DFT results

Compound	Symmetry	Case	Theory	Result
RbScSeS	Pm, #6	m/n superlattice, m = 3, n = 3	DFT-HSE06	density 3.852 g/cm³; mean distance to the nearest neighbour 2.815 Å; lattice constant a 6.786 Å; lattice constant b 11.79 Å; lattice constant c 8.124 Å; β of the conventional cell 106.1 °
RuInSn	P4/nbm, #125	m/n superlattice, m = 2, n = 2	DFT-r2SCAN	density 9.108 g/cm³; mean distance to the nearest neighbour 2.762 Å; lattice constant a 6.407 Å; lattice constant c 11.89 Å; mean distance from Sn to its 15 nearest neighbours 3.273 Å; mean distance from In to its 15 nearest neighbours 3.390 Å
MoPdCo2Ge2	P4mm	-	DFT-r2SCAN	density 9.551 g/cm³; mean distance to the nearest neighbour 2.398 Å; lattice constant a 3.663 Å; lattice constant c 6.032 Å; mean distance from Co to its 12 nearest neighbours 2.568 Å
Co10CuPd	P-6m2, #187	m/n superlattice, m = 1, n = 1	DFT-PBEsol	density 9.682 g/cm³; mean distance to the nearest neighbour 2.425 Å; lattice constant a 2.497 Å; lattice constant c 24.12 Å; mean distance from Cu to its 12 nearest neighbours 2.511 Å; mean distance from Pd to its 12 nearest neighbours 2.567 Å
ZrTiSe2H2Br2	R3m, #160	m/n superlattice, m = 1, n = 1	HSE06+D3	density 5.298 g/cm³; mean distance to the nearest neighbour 2.336 Å; lattice constant a 3.477 Å; lattice constant c 41.20 Å; mean distance from Ti to its 3 nearest neighbours 2.008 Å; mean distance from Zr to its 3 nearest neighbours 2.009 Å
Ir2TeSeF2	P3m1	1 + 1 superlattice	HSE06+D3	density 9.661 g/cm³; mean distance to the nearest neighbour 2.369 Å; lattice constant a 3.542 Å; lattice constant c 9.951 Å; mean distance from Se to its 3 nearest neighbours 2.379 Å; mean distance from Te to its 3 nearest neighbours 2.489 Å
CsKTlGaPb2	Pm	2 + 2 superlattice	DFT-r2SCAN	density 6.309 g/cm³; mean distance to the nearest neighbour 3.225 Å; lattice constant a 9.301 Å; lattice constant b 4.912 Å; lattice constant c 9.915 Å; β of the conventional cell 90.07 °
ScInN2	P-4m2	1 + 1 superlattice	DFT-r2SCAN	density 5.172 g/cm³; mean distance to the nearest neighbour 2.123 Å; lattice constant a 3.515 Å; lattice constant c 4.881 Å; mean distance from In to its 4 nearest neighbours 2.174 Å; mean distance from Sc to its 4 nearest neighbours 2.106 Å